Simulation summary

| Compound | Space group | Case | Functional | Mean radial displacement of the defect's first coordination shell (positive outward) [Å] | Displacement d_max of the most displaced host atom [Å] |
|---|---|---|---|---|---|
| Au3Ag7Sn | P3m1 | neutral Ag vacancy (next to 7 Ag, 2 Au and 2 Sn), 33-atom cell | r2SCAN | -0.038 | 0.110 |